{"formula": "triclinic HfZrO₄ (HZO)", "sg": "P-1", "case": "Tiᵢ, an ordered alloy", "xc": "DD-RSH-CAM", "minimum Ti–O interatomic distance in charge state +4 [angstrom]": 1.80, "minimum Ti–O interatomic distance in charge state +3 [angstrom]": 1.90, "minimum Ti–O interatomic distance in charge state +2 [angstrom]": 1.92, "minimum Ti–O interatomic distance in charge state +1 [angstrom]": 2.00, "minimum Ti–O interatomic distance in charge state 0 [angstrom]": 2.01}